Calculated properties

With r²SCAN+rVV10, we obtain for BiNbF10 in P-1 a stiffness matrix element C44 of 8.5 GPa, a stiffness matrix element C55 of 12.8 GPa, a stiffness matrix element C66 of 11.0 GPa, a stiffness matrix element C14 of 1.4 GPa, a stiffness matrix element C15 of -0.4 GPa and a stiffness matrix element C16 of -2.1 GPa. Calculations on orthorhombic K2NaInP2 in Ibam, No. 72 with r²SCAN+rVV10 yield a stiffness matrix element C44 of 11.1 GPa, a stiffness matrix element C55 of 24.8 GPa and a stiffness matrix element C66 of 13.8 GPa. With r2SCAN meta-GGA, we obtain for Cs3IO5 in Cmcm a stiffness matrix element C11 of 54.8 GPa, a stiffness matrix element C12 of 16.5 GPa, a stiffness matrix element C13 of 26.9 GPa, a stiffness matrix element C22 of 32.9 GPa, a stiffness matrix element C23 of 23.7 GPa and a stiffness matrix element C33 of 55.8 GPa. Calculations on orthorhombic Sr2CoCuSn4 in Amm2, No. 38 with r2SCAN meta-GGA yield a stiffness matrix element C11 of 109 GPa, a stiffness matrix element C12 of 30.9 GPa, a stiffness matrix element C13 of 41.1 GPa, a stiffness matrix element C22 of 81.7 GPa, a stiffness matrix element C23 of 30.9 GPa and a stiffness matrix element C33 of 103 GPa. With r2SCAN meta-GGA, we obtain for orthorhombic BaGa4O7 in Pmn2_1, No. 31 a stiffness matrix element C44 of 30.3 GPa, a stiffness matrix element C55 of 33.6 GPa and a stiffness matrix element C66 of 18.7 GPa. With r2SCAN meta-GGA, we obtain for orthorhombic CaAg2SiS4 in I222, No. 23 a stiffness matrix element C11 of 103 GPa, a stiffness matrix element C12 of 37.9 GPa, a stiffness matrix element C13 of 50.3 GPa, a stiffness matrix element C22 of 72.0 GPa, a stiffness matrix element C23 of 32.0 GPa and a stiffness matrix element C33 of 51.2 GPa. Calculations on rhombohedral Sb3Se2 in R-3m, No. 166 with r²SCAN+rVV10 (remark: elastically unstable) yield a stiffness matrix element C11 of 71.4 GPa, a stiffness matrix element C12 of 41.4 GPa, a stiffness matrix element C13 of 34.6 GPa, a stiffness matrix element C33 of 59.0 GPa, a stiffness matrix element C44 of -6.7 GPa and a stiffness matrix element C14 of 2.0 GPa. With r2SCAN meta-GGA, we obtain for orthorhombic HfPd5 in Cmmm, No. 65 a stiffness matrix element C11 of 251 GPa, a stiffness matrix element C12 of 156 GPa, a stiffness matrix element C13 of 146 GPa, a stiffness matrix element C22 of 249 GPa, a stiffness matrix element C23 of 152 GPa and a stiffness matrix element C33 of 254 GPa. With r2SCAN meta-GGA, we obtain for WIrB4 in P-6m2 a stiffness matrix element C11 of 497 GPa, a stiffness matrix element C12 of 203 GPa, a stiffness matrix element C13 of 147 GPa, a stiffness matrix element C33 of 927 GPa and a stiffness matrix element C44 of 195 GPa. With r2SCAN meta-GGA, we obtain for monoclinic Sc2HfNbN4 in P2/m, No. 10 a stiffness matrix element C46 of 26.6 GPa. Calculations on NiIrGe2 in Pmn21 with r2SCAN meta-GGA yield a stiffness matrix element C11 of 249 GPa, a stiffness matrix element C12 of 139 GPa, a stiffness matrix element C13 of 110 GPa, a stiffness matrix element C22 of 317 GPa, a stiffness matrix element C23 of 134 GPa and a stiffness matrix element C33 of 224 GPa. Calculations on orthorhombic Y2Ni2Ag in Cmmm, No. 65 with r2SCAN meta-GGA yield a stiffness matrix element C11 of 111 GPa, a stiffness matrix element C12 of 67.7 GPa, a stiffness matrix element C13 of 69.7 GPa, a stiffness matrix element C22 of 136 GPa, a stiffness matrix element C23 of 58.1 GPa and a stiffness matrix element C33 of 110 GPa.